Computed values

CsKNO8I (I-4m2), +2.4% uniaxial strain along [110] by PBE -> average transverse strain -0.869 %
BiCl$_4$Na, isolated sheet, biaxial strain ε$_∥$ = +2% by LDA -> IP 7.7 eV
monoclinic Al$_3$As$_2$GaP$_2$ (#6), ε$_{biax}$ = +1% in the (001) plane by PBE -> atomic volume 22 Å3/atom
trigonal La$_2$O$_2$Se (#164), ε$_{biax}$ = +0.5% in the (10-10) plane by PET-OMAD-S (machine-learned potential) -> elastic strain energy 0.346 meV/atom, direction-averaged in-plane stress σ$_{ip}$ (positive for tension) 0.592 GPa
orthorhombic AlGaMn$_2$ (#47), FM spin arrangement by r2SCAN -> total magnetic moment per atom 1.3 Bohr magnetons per atom
wurtzite HgTe by PBE -> Hill shear modulus 14.56 GPa, E$_{VRH}$ 39.22 GPa, stiffness matrix element C33 68.08 GPa, stiffness matrix element C44 11.47 GPa, isotropic aggregate V$_S$ 1.377 km/s, Debye temperature from elastic constants 140.2 K; vs experiment: HgTe (F-43m): shear modulus = 14.6 GPa (290 K, Hill average from single-crystal stiffnesses), Young's modulus = 39.4 GPa (290 K, Hill average from single-crystal stiffnesses); HgTe (sphalerite, F-43m): Debye temperature = 141 K
cubic O$_6$Pb$_2$SnTi (#225) by HSE06 -> calculated min. direct gap 4.117 eV
cubic CoMnS (#215) by PBEsol -> DOS within ~0.4 eV of E$_F$ 0.792 states/eV per atom, spin polarisation near the Fermi level 32.54 %, maximum local spin moment 3.468 Bohr magnetons